Computed values

[r²SCAN] (100) tetragonal ThPt₂B₂C surface (I4/mmm), slab thickness = 5.7 Å: calculated electronic band gap = 0.0 eV; vs experiment: bulk ThPt2B2C (LuNi2B2C type, I4/mmm): band gap 0 eV (a metal, no gap)
[PBEsol] monoclinic Ti-Au compound TiAu₄ (C2/m), substitutional gallium on the gold site, 1 in every 24 substituted: energy of substitution = 0.6 eV
[r²SCAN] trigonal Lu-Li-Ag compound LuLi₂Ag₃ (P-3m1): density of states N(E) averaged over approximately EF ± 0.4 eV = 0.455 states/eV per atom
[r²SCAN] La2Ni4Sb2CN (C2/m): incompressibility = 115 GPa
[SOGGA] monoclinic MgSc₃Ru₂Ir₂Zn₄ (Cm) (remark: doubtful: it includes the strain energy of another functional's geometry): energy relative to the composition-weighted average of Mg₂RuIrZn₂ and Sc₂RuIrZn₂ in their Amm2 forms = -28.19 meV/atom
[vdW-DF-cx] trigonal Ni₇PdSe₈ (nickel palladium selenide) (P-3m1) (remark: doubtful: it includes the strain energy of another functional's geometry): formation energy per atom = -0.1 eV per atom
[HSEsol+SOC] Ti3Te, (111) film, about 7 Å thick, with Sn for the outermost Ti: density of states N(E) averaged over approximately EF ± 0.2 eV = 0.569 states/eV per atom
[HSE06] rhombohedral Ba₂PbB₆O₁₂ (R-3), neutral barium vacancy, cell size N_atoms = 42: calculated largest spacing between adjacent energy levels near the Fermi level = 3.449 eV, calculated HOMO-LUMO energy gap ΔEHL = 3.449 eV